First-principles data

Task: estimate the HSE06 result for In8Al (I4/mmm, no. 139) (remark: doubtful).
Answer: density of states within about 0.2 eV of the Fermi energy 0.451 states/eV per atom

Q: What does LDA give for NaTmSe2 (R-3m, no. 166)?
A: The density of states within about 0.2 eV of the Fermi energy is 3.743 states/eV per atom, the average Fermi velocity is 0.447 10⁵ m/s, the degree of spin polarisation around E_F is -90.93 % and the largest single-site spin moment (m_max) is 1.558 μB.

Task: estimate the HSE06 result for RuCu4Ni4 (I4/mmm).
Answer: density of states within about 0.2 eV of the Fermi energy 0.291 states/eV per atom, degree of spin polarisation around E_F -23.57 % and largest single-site spin moment (m_max) 1.735 μB

Q: What does BLYP give for AgCu3Au3 (I4mm, no. 107)?
A: The density of states within about 0.2 eV of the Fermi energy is 0.275 states/eV per atom.

Task: estimate the optB88-vdW result for SrCa4Ag5 (P4/mmm, no. 123) (-0.5% biaxial strain in the (001) plane).
Answer: density of states within about 0.2 eV of the Fermi energy 0.707 states/eV per atom

Q: What does HISS give for Co3RuAl2 (Cm) (on the lattice of Co3NiAl2) (remark: doubtful: the cell isn't fully relaxed)?
A: The density of states within about 0.2 eV of the Fermi energy is 0.129 states/eV per atom, the degree of spin polarisation around E_F is 99.90 % and the largest single-site spin moment (m_max) is 1.758 μB.

Q: What does LDA give for Ru2O3 (C2/m) (on the lattice of V2O3)?
A: The density of states within about 0.2 eV of the Fermi energy is 0.500 states/eV per atom.

Task: estimate the optB86b-vdW+SOC result for Co3Ni (P-6m2, no. 187) (at 8 GPa).
Answer: density of states within about 0.2 eV of the Fermi energy 0.957 states/eV per atom, largest single-site spin moment (m_max) 1.556 μB and maximum absolute m_orb over all atomic sites 0.064 μB

Q: What does vdW-DF-cx give for Mg4CuGa (I422) (+2.4% biaxial strain in the (110) plane, other dimensions held)?
A: The density of states within about 0.2 eV of the Fermi energy is 0.364 states/eV per atom and the mean in-plane normal stress in the tension-positive convention is 2.734 GPa.

Q: What does LDA give for Rh5Al3 (Cmmm, no. 65)?
A: The density of states within about 0.2 eV of the Fermi energy is 0.666 states/eV per atom.

Q: What does r2SCAN+rVV10 give for Mo2TaSe2Te4 (P3m1, no. 156) (on the lattice of Mo2VSe2Te4)?
A: The density of states within about 0.2 eV of the Fermi energy is 0.442 states/eV per atom.

Q: What does r2SCAN give for L12 TiPd3 (-2.4% biaxial strain in the (111) plane) (remark: doubtful: the average over energy may be far from the value at the Fermi level itself, and can even change the other way)?
A: The density of states within about 0.2 eV of the Fermi energy is 0.483 states/eV per atom and the average Fermi velocity is 2.359 10⁵ m/s.